C15H9ClO2 (space group P-1, triclinic) by r2SCAN+rVV10 shifted to the HSE06 gap → refractive index at long wavelengths 1.94, electronic permittivity 3.77, refractive index at 589 nm 2.08, birefringence at long wavelengths 0.776, birefringence at 589 nm 1.025, onset of direct absorption at 1 per μm 3.25 eV
KPr(CO3)2 (space group C2/c, monoclinic) by r2SCAN shifted to the HSE06 gap → refractive index at long wavelengths 1.63, electronic permittivity 2.67, refractive index at 589 nm 1.65, birefringence at long wavelengths 0.126, birefringence at 589 nm 0.132, Abbe number 57